With r2SCAN ΔSCF, we obtain for a Zn atom (with a share of the trapped electrons; neighbours O at 1.94, 2.00 and 2.36 Å; nearest metal Ga at 2.42 Å; 1.54 Å from the defect) at an O vacancy (charge 0; the missing O was bonded to 1 Ga and 3 Zn; nearest metals Ga at 1.5 Å, Zn at 1.5 Å, Zn at 2.6 Å, Zn at 2.7 Å and Ga at 3.6 Å) in amorphous InGaZnO4 (remark: not checked against measurements; a learned potential made the glass) a Zn 2p core-level shift (CLS) from the mean Zn binding energy in the pristine film of 0.45 eV.